Calculated properties

Formula  Space group  Case  lab value  Method  Remark  Calculated electronic band gap [eV]
β-B2O3  Cmc21  -  B2O3 (phase not stated): band gap = 9.0 eV  HISS  -  11.77
Sb<sub>6</sub>Se<sub>6</sub>Te<sub>2</sub>S  Cm  -  -  HSE06+D3  -  0.53
La<sub>3</sub>RhAu  -  (110)-cut slab, about 12 Å thick (on the ordered crystal's own axes)  -  DFT (PBEsol)  -  0.00
MgZn3S3Se  P3m1  -  -  DFT-LDA  -  1.41
TiMnO<sub>4</sub>  I-4m2  -  -  PBEsol+DMFT  -  1.65
(110) K<sub>2</sub>GeF<sub>6</sub> surface  Fm-3m  11.6 Å film  -  HSE06 hybrid DFT  -  8.52
SrZn<sub>2</sub>As<sub>2</sub>  -  (100)-cut slab, about 8 Å thick (on the ordered crystal's own axes)  -  r2SCAN meta-GGA  -  0.32
(001) α-TeVO<sub>4</sub> surface  -  18.1 Å film  -  DFT (PBEsol)  doubtful: the gap is so narrow that the bands may be crossed or inverted  0.05
Na<sub>3</sub>CoO<sub>2</sub>  P4<sub>2</sub>/mnm  -  -  HISS  -  2.67
(100) perovskite InCrO<sub>3</sub> surface  -  8.0 Å film  -  HSE06 hybrid DFT  not the ground state  2.08
(0001) NiSnO<sub>3</sub> surface  R-3  9.2 Å film  -  HSE06 hybrid DFT  -  2.39
MgLu2Ge2  P4/mbm  -  -  BEEF-vdW  -  0.00
AgNO3  P21212  -  -  DFT-LDA  -  1.94
(010) Mg<sub>2</sub>BN<sub>2</sub>Br surface  C2/c  9.9 Å film  -  HSE12s  -  3.51
(010) Nb<sub>3</sub>Mo<sub>2</sub>Ru surface  Cmmm  13.5 Å film  -  HISS  -  0.00
(010) CsCNSe surface  Pnma  12.7 Å film  -  HSE06 hybrid DFT  -  4.71
(010) BaHOBr surface  Pnma  10.8 Å film  -  HSEsol+SOC  -  5.25
LaTi2Ga4  -  (100) film, about 14 Å thick (on the ordered crystal's own axes), with In for the outermost Ga  -  HSE06 hybrid DFT  -  0.00
IrRhZn<sub>4</sub>Si<sub>2</sub>  -  (11-20)-cut slab, about 8 Å thick  -  vdW-DF-C09  -  0.00
MnTe<sub>2</sub>S<sub>6</sub>  C2/m  2D form, 1 layer  -  HSEsol  -  0.20
(11-20) MnFeCoNi surface  P3m1  4.9 Å film  -  HSE06 hybrid DFT  -  0.00
(101) Au<sub>5</sub>Ag<sub>4</sub>Ge surface  P4/mmm  8.6 Å film  -  HSE06 hybrid DFT  -  0.00
(010) Mg<sub>2</sub>RhNiSb<sub>2</sub> surface  Ibam  6.2 Å film  -  HISS  -  0.00
(001) SrPtH<sub>4</sub> surface  Immm  7.0 Å film  -  WC  -  2.00
SnGeSe4  P21/m  -  -  BEEF-vdW  -  0.24
Cs<sub>2</sub>PbCl<sub>2</sub>Br<sub>2</sub>  I4/mmm  -  -  r2SCAN meta-GGA  -  2.94
CaLaS2  P4/mmm  (110) surface, 8.6 Å film  -  r2SCAN meta-GGA  -  0.00
(11-20) Mg<sub>3</sub>Au<sub>2</sub>Ag<sub>2</sub> surface  R-3m  9.2 Å film  -  DFT (PBEsol)  -  0.00
(100) Zr<sub>2</sub>RuGe<sub>2</sub> surface  P4/mbm  16.1 Å film  -  HSE06 hybrid DFT  -  0.00
Rb<sub>2</sub>TlP  Amm2  -  -  SCAN  -  0.38
CrTe<sub>2</sub>I  C2/m  2D form, 1 layer  -  HISS  -  1.56
SnGe3  Pmm2  (110) surface, 10.6 Å film, hydrogen-capped  -  HSE06 hybrid DFT  -  1.38